First-principles data

compound	symmetry	system	method	remark	result
tetragonal AlGa$_4$Pd	I4/mcm, No. 140	-	HSE	-	bulk modulus 90 GPa
trigonal CrRbSe$_2$ (11-20) surface	P-3m1, No. 164	7.6 Å film	mBEEF	-	maximum local spin moment 3.307 μB
orthorhombic Mo$_3$Ta	Immm, No. 71	-	HSE	-	computed VBM–CBM gap 0.00 eV
tetragonal In$_3$MoZr$_4$	P4/mmm, No. 123	-	HSE	-	near-Fermi-level density of states (DOS, window half-width ≈ 0.4 eV) 0.509 states/eV per atom
cubic RhSr$_2$ (111) surface	Fm-3m, No. 225	8.3 Å film	SCAN+rVV10	-	work function Φ 2.44 eV
monoclinic AuInAs$_2$ (010) surface	C2/m, No. 12	5.5 Å film	r2SCAN+SOC	doubtful: it includes the strain energy of another functional's geometry	surface energy per unit area 0.84 J m⁻²
monoclinic SbSeCl	C2/m, No. 12	nanosheet, 4 layers	rVV10	-	valence band maximum below the vacuum level 6.02 eV
tetragonal Al$_5$NiCoRu$_3$	P4mm, No. 99	-	MACE-MPA-0 (machine-learned potential)	-	bulk modulus 182 GPa